Simulation summary

Task: estimate the PET-OMat-S (machine-learned potential) result for hexagonal Mn₄SnC₂As in No. 187 (remark: not the ground state).
Answer: bulk modulus B0 173 GPa

Q: What does HSE06 give for orthorhombic CaLaGaSi in No. 38?
A: The transverse acoustic velocity vT in polycrystalline form is 2.973 km s⁻¹ and the Debye temperature ΘD from the average sound velocity is 330.1 K.

Task: estimate the r²SCAN result for FeSbP in Pmn21.
Answer: ρ_calc 7.164 g/cm^3, mean NN distance 2.351 Å, lattice parameter a 2.976 Å, lattice parameter b 5.348 Å, unit-cell edge length c 6.075 Å and average Fe-site bond length (6 nearest neighbors) 2.415 Å

Task: estimate the HSE12s result for Ir2Ni in P-3m1 (+1.5% biaxial strain in the (11-20) plane, other dimensions held).
Answer: calculated E_gap 0.00 eV

Q: What does PET-OMat-S (machine-learned potential) give for monoclinic Cs₂PbHfSe₄ in No. 10?
A: The bulk modulus B0 is 32 GPa.

Task: estimate the PBEsol result for trigonal ordered In₀.₅Sc₀.₅N in No. 156.
Answer: energy difference ΔE with respect to the P-3m1 arrangement having 50% dissimilar-atom pairs 16.68 meV atom⁻¹

Task: estimate the r²SCAN result for rhombohedral YNiAl₄Si₂ in No. 166.
Answer: volume 18.1 Å³ per atom

Q: What does PBEsol+DMFT give for Ba2CoZnN2 in Pmmm?
A: The calculated E_gap is 0.00 eV.